{"compound": "hexagonal Pd4ZnPb", "space_group": "P-6m2", "system": "at the lattice parameters of Ni4ZnPb", "method": "DFT-r2SCAN", "density of states N(E) averaged over approximately EF ± 0.2 eV [states/eV per atom]": 0.306}
{"compound": "α-Ta2C", "space_group": "P-3m1", "system": "-0.5% equibiaxial strain in (0001)", "method": "DFT-PBEsol", "lowest q = 0 optical phonon frequency ν_opt (minus sign if imaginary) [cm⁻¹]": 129.6}
{"compound": "cubic LiCrF3", "space_group": "P213", "method": "revPBE", "net magnetic moment μ [μ_B/atom]": 0.80}
{"compound": "2H-GaP", "system": "+3.6% [11-20]/[0001] shear strain", "method": "DFT-PBE", "E(ε) − E(0) [meV per atom]": 3.508, "σ_shear [GPa]": 1.498}
{"compound": "MoAg", "space_group": "Pm-3m", "method": "DFT-PBEsol", "density of states N(E) averaged over approximately EF ± 0.2 eV [states/eV per atom]": 1.340, "energy relative to the P21/m phase [meV per atom]": 555.0}
{"compound": "monoclinic ordered NiGe0.125Si0.875", "space_group": "Pm", "system": "-1% equibiaxial strain in (100)", "method": "DFT-PBEsol", "volume [Å³ per atom]": 11.9}
{"compound": "tetragonal LaBiTi2O6", "space_group": "P4/mmm", "system": "P = 8 GPa", "method": "DFT-PBEsol", "change in cell volume [%]": -3.807}
{"compound": "trigonal MgZn2Te3", "space_group": "P3m1", "system": "-1.6% equibiaxial strain in (11-20)", "method": "DFT-r2SCAN", "out-of-plane strain normal to (11-20) [%]": 1.384}